formula, system, theory, remark, result
non-crystalline Ga-Zn oxide of metal composition Ga:Zn = 1:2, "Ga atom (bonded to 4 O; 3.24 Å from the defect) at interstitial H (charge -1; as H on metal; nearest metals Zn at 1.7 Å, Ga at 1.7 Å, Zn at 2.7 Å, Zn at 3.0 Å and Zn at 3.1 Å)", LAK on r2SCAN geometries, such values missed their lab check; a learned potential made the glass; usually not the lowest form at this charge, gallium-71 quadrupolar coupling C_Q 16.7 MHz
amorphous Ga-Zn oxide (Ga:Zn = 1:1), "Ga atom (neighbours O at 1.86, 1.89, 2.02 and 2.21 Å; H at 1.59 Å; nearest metal Ga at 2.84 Å; 1.59 Å from the defect) at an O vacancy holding two H (charge 0; as two H on metals; the missing O was bonded to 2 Ga and 1 Zn; nearest metals Ga at 1.8 Å, Ga at 2.1 Å, Zn at 2.1 Å, Ga at 3.5 Å and Zn at 3.7 Å)", DFT (r2SCAN), "such values missed their lab check; a learned potential made the glass; the sign means little, as η is near 1", gallium-71 quadrupolar coupling C_Q 24.0 MHz; quadrupolar asymmetry parameter ηQ 0.91
non-crystalline Ga-Zn oxide of metal composition Ga:Zn = 2:1, "Ga atom (bonded to 4 O at 1.81 to 1.87 Å) (the 3rd highest in coupling of 3 such), quenched structure 5, no defects", DFT (r2SCAN), such values missed their lab check; a learned potential made the glass, gallium-71 quadrupolar coupling C_Q -13.6 MHz; quadrupolar asymmetry parameter ηQ 0.88
non-crystalline In-Ga oxide of metal composition In:Ga = 1:2, "Ga atom (with a share of the trapped electrons; neighbours O at 1.86, 1.88 and 1.90 Å; nearest metal In at 2.50 Å; 2.56 Å from the defect) at interstitial H (charge -1; as a hydroxyl; nearest metals Ga at 2.3 Å, Ga at 2.4 Å, Ga at 2.6 Å, Ga at 3.0 Å and In at 3.3 Å)", LAK on r2SCAN geometries, "such values missed their lab check; a learned potential made the glass; metals trap two of the electrons, and in HSE06 such forms are almost never as stable as charge +1", gallium-71 quadrupolar coupling C_Q 14.3 MHz; quadrupolar asymmetry parameter ηQ 0.87
amorphous Ga-Zn oxide (Ga:Zn = 5:1), "Ga atom (bonded to 4 O; to 5 O without the defect; 3.51 Å from the defect) at an O vacancy holding two H (charge 0; as two H on metals; the missing O was bonded to 3 Ga; nearest metals Ga at 1.7 Å, Ga at 1.9 Å, Ga at 2.0 Å, Ga at 3.2 Å and Zn at 3.2 Å)", HSE06 on r2SCAN geometries, such values missed their lab check; a learned potential made the glass; includes a lasting rearrangement of the glass, gallium-71 quadrupolar coupling C_Q 21.8 MHz
non-crystalline In-Ga oxide of metal composition In:Ga = 1:5, "Ga atom (bonded to 4 O at 1.88 to 1.90 Å), quenched structure 5, no defects", DFT (r2SCAN), such values missed their lab check; a learned potential made the glass, gallium-71 quadrupolar coupling C_Q -16.9 MHz; quadrupolar asymmetry parameter ηQ 0.78
amorphous InGaZnO_x (In/Ga/Zn molar ratio 3/2/1), "Ga atom (with a share of the trapped electrons; neighbours O at 1.86, 1.93 and 2.14 Å; nearest metal Zn at 2.33 Å; 1.82 Å from the defect) at an O vacancy holding one H (charge -1; as H on metal; the missing O was bonded to 1 In, 1 Ga and 2 Zn; nearest metals Ga at 1.8 Å, Zn at 1.8 Å, In at 2.4 Å, Zn at 2.4 Å and Ga at 2.6 Å)", HSE06 on r2SCAN geometries, "such values missed their lab check; a learned potential made the glass; it may ionize in a larger cell; metals trap two of the electrons, and in HSE06 such forms are almost never as stable as charge +1; the sign means little, as η is near 1", gallium-71 quadrupolar coupling C_Q 36.2 MHz; quadrupolar asymmetry parameter ηQ 0.89
amorphous InGaZnO_x (In/Ga/Zn molar ratio 1/4/1), "Ga atom (bonded to 4 O; 2.93 Å from the defect) at an O vacancy holding two H (charge +2; as one H on metal and a hydroxyl; the missing O was bonded to 2 Ga and 1 Zn; nearest metals Ga at 1.9 Å, Ga at 2.2 Å, Zn at 2.6 Å, Ga at 3.0 Å and Ga at 3.6 Å)", DFT (r2SCAN), such values missed their lab check; a learned potential made the glass, gallium-71 quadrupolar coupling C_Q 20.7 MHz; quadrupolar asymmetry parameter ηQ 0.71
amorphous Ga2O3, "Ga atom (bonded to 4 O; 3.94 Å from the defect) at interstitial H (charge +1; as a hydroxyl; nearest metals Ga at 2.4 Å, Ga at 2.5 Å, Ga at 2.7 Å, Ga at 3.0 Å and Ga at 3.5 Å)", DFT (r2SCAN), such values missed their lab check; a learned potential made the glass; includes a lasting rearrangement of the glass, gallium-71 quadrupolar coupling C_Q 27.9 MHz; quadrupolar asymmetry parameter ηQ 0.55
non-crystalline In-Ga oxide of metal composition In:Ga = 1:1, "Ga atom (bonded to 4 O; 2.84 Å from the defect) at interstitial H (charge +1; as a hydroxyl; nearest metals Ga at 2.3 Å, Ga at 2.4 Å, Ga at 2.7 Å, Ga at 2.8 Å and In at 2.9 Å)", HSE06 on r2SCAN geometries, such values missed their lab check; a learned potential made the glass, gallium-71 quadrupolar coupling C_Q 22.1 MHz
amorphous InGaZnO_x (In/Ga/Zn molar ratio 2/3/1), "Ga atom (bonded to 5 O; 3.76 Å from the defect) at an O vacancy holding one H (charge -1; as H on metal; the missing O was bonded to 1 In, 2 Ga and 1 Zn; nearest metals Zn at 1.6 Å, Ga at 2.0 Å, Ga at 2.1 Å, In at 2.5 Å and Ga at 2.9 Å)", DFT (r2SCAN), "such values missed their lab check; a learned potential made the glass; it may ionize in a larger cell; metals trap two of the electrons, and in HSE06 such forms are almost never as stable as charge +1", gallium-71 quadrupolar coupling C_Q -23.0 MHz; quadrupolar asymmetry parameter ηQ 0.72
amorphous In-Ga oxide (In:Ga = 2:1), "Ga atom (bonded to 5 O; 3.46 Å from the defect) at an O vacancy holding one H (charge -1; as H on metal; the missing O was bonded to 2 In and 2 Ga; nearest metals In at 1.9 Å, Ga at 1.9 Å, Ga at 2.1 Å, In at 2.6 Å and Ga at 3.5 Å)", LAK on r2SCAN geometries, "such values missed their lab check; a learned potential made the glass; metals trap two of the electrons, and in HSE06 such forms are almost never as stable as charge +1", gallium-71 quadrupolar coupling C_Q -20.4 MHz